Simulation summary

bare TiN(100) versus amorphous SiO2 with 4.1 OH per nm², initial uptake of GaCl3 with no inhibitor, precursor at 10 Pa / transition-state theory on optB88-vdW//r2SCAN+rVV10 (no better than guessing on published processes) (remark: r2SCAN+rVV10 missed its lab check on sticking probabilities; first steps on ideal surfaces, not a film's selectivity; one patch of a glass that a learned potential made; the slab has a lower form; this approach missed its lab check on selectivity; uptake on TiN(100) may be too high) / log₁₀(r(TiN(100))/r(SiO₂)), T = 150 °C: 0.2 / log₁₀(r(TiN(100))/r(SiO₂)), T = 250 °C: 0.6 / log₁₀(r(TiN(100))/r(SiO₂)), T = 350 °C: 1.2